{"compound": "In7GaSe8", "system": "sheet", "method": "DFT (LDA)", "calculated largest eigenvalue gap in the neighborhood of the Fermi level [eV]": 1.340, "calculated E_LUMO − E_HOMO [eV]": 1.340}
{"compound": "β′-MoO3", "system": "Au_Mo (6-fold site), 1 out of 8", "method": "r²SCAN+rVV10", "calculated largest eigenvalue gap in the neighborhood of the Fermi level [eV]": 0.646, "calculated E_LUMO − E_HOMO [eV]": 0.646, "lab value": "undoped MoO3 (Pnma): optical gap = 3.05 eV (approximate)"}